Simulation summary

formula; space group; functional; result
Ti3Zn2Ga4; C2/m; r2SCAN meta-GGA; "Im ε_inter at ħω = 0.5 eV 40; Im ε_inter at ħω = 0.75 eV 33; Im ε_inter at ħω = 1 eV 28; Im ε_inter at ħω = 1.25 eV 25; Im ε_inter at ħω = 1.5 eV 20; Im ε_inter at ħω = 2 eV 15"
TlAgMg2S4; I-42m; r2SCAN meta-GGA; valence-band separation E_v1 − E_v2 0.00 eV